Computed values

Q: What does DFT-HSE06 give for H interstitial defect in a low-density amorphous InGaZnO₄ network (4.75 g cm⁻³) (structure 7, 168 atoms per cell, EF = EC, μ = ½E(H₂)) (remark: a learned potential made the glass; the activation energy is too high, to judge by measurements)?
A: The sum of the lowest formation energy and the long-range migration barrier, charge +1 is 0.35 eV.

Q: What does HSE06 (relaxed in HSE06) give for H at an interstitial site in amorphous In-Sn-Zn oxide (In:Sn:Zn = 4:1:1 at. ratio) (averaged across samples, EF at the CBM, relative to half the H₂ energy) (remark: a learned potential made the glass; the activation energy is too high, to judge by measurements on In-Ga-Zn oxides)?
A: The sum of the lowest formation energy and the long-range migration barrier, charge +1 is -0.20 eV.

Task: estimate the DD-PBE0 result for interstitial H in amorphous In-Ga-Sn-Zn oxide (In:Ga:Sn:Zn = 2:1:1:2) (mean over samples, Fermi level at the conduction band minimum, against ½H2) (remark: a learned potential made the glass; the activation energy is too high, to judge by measurements on In-Ga-Zn oxides).
Answer: sum of the lowest formation energy and the long-range migration barrier, charge +1 0.49 eV

Task: estimate the DFT-HSE06 result for H at an interstitial site in amorphous In-Ga-Zn oxide (In:Ga:Zn = 2:1:3 at. ratio) (averaged across samples, EF at the CBM, relative to half the H₂ energy) (remark: a learned potential made the glass; the activation energy is too high, to judge by measurements).
Answer: sum of the lowest formation energy and the long-range migration barrier, charge +1 0.07 eV

Q: What does HSE06 (relaxed in HSE06) give for H interstitial in amorphous In-Zn-O (In:Zn = 1:3) (structure 7, 153 atoms per cell, EF = EC, μ = ½E(H₂)) (remark: a learned potential made the glass; the activation energy is too high, to judge by measurements)?
A: The sum of the lowest formation energy and the long-range migration barrier, charge +1 is -0.10 eV.

Task: estimate the DFT-HSE06 result for H interstitial in amorphous In-W-O (In:W = 14:1) (structure 4, 156 atoms per cell, EF = EC, μ = ½E(H₂)) (remark: a learned potential made the glass; the activation energy is too high, to judge by measurements on In-Ga-Zn oxides).
Answer: sum of the lowest formation energy and the long-range migration barrier, charge +1 -0.33 eV

Q: What does DD-PBE0 give for amorphous Ga₂O₃ with an O vacancy (structure 1, 180 atoms per cell, EF = EC, μ = ½E(O₂)) (remark: a learned potential made the glass; not checked against measurements)?
A: The sum of the lowest formation energy and the long-range migration barrier, charge +2 is 6.82 eV.

Q: What does DFT-HSE06 give for H at an interstitial site in amorphous In-Ga-Zn oxide (In:Ga:Zn = 3:1:2 at. ratio) (structure 2, 168 atoms per cell, EF = EC, μ = ½E(H₂)) (remark: a learned potential made the glass; the activation energy is too high, to judge by measurements)?
A: The sum of the lowest formation energy and the long-range migration barrier, charge +1 is 0.04 eV.

Q: What does HSE06 (relaxed in HSE06) give for H interstitial in amorphous In-Sn-O (In:Sn = 9:1) (structure 1, 153 atoms per cell, EF = EC, μ = ½E(H₂)) (remark: a learned potential made the glass; the activation energy is too high, to judge by measurements on In-Ga-Zn oxides)?
A: The sum of the lowest formation energy and the long-range migration barrier, charge +1 is -0.31 eV.

Q: What does DFT-HSE06 give for H at an interstitial site in amorphous In-Ga-Zn oxide (In:Ga:Zn = 5:1:3 at. ratio) (structure 1, 168 atoms per cell, EF = EC, μ = ½E(H₂)) (remark: a learned potential made the glass; the activation energy is too high, to judge by measurements)?
A: The sum of the lowest formation energy and the long-range migration barrier, charge +1 is -0.15 eV.

Q: What does DD-PBE0 give for interstitial H in amorphous In-Ga-Zn oxide (In:Ga:Zn = 1:2:1) (171-atom sample no. 6, Fermi level at the conduction band minimum, against ½H2) (remark: a learned potential made the glass; the activation energy is too high, to judge by measurements)?
A: The sum of the lowest formation energy and the long-range migration barrier, charge +1 is 0.60 eV.

Q: What does HSE06 (relaxed in HSE06) give for H at an interstitial site in amorphous In-W-Zn oxide (In:W:Zn = 3:1:2 at. ratio) (structure 6, 155 atoms per cell, EF = EC, μ = ½E(H₂)) (remark: a learned potential made the glass; the activation energy is too high, to judge by measurements on In-Ga-Zn oxides)?
A: The sum of the lowest formation energy and the long-range migration barrier, charge +1 is 0.67 eV.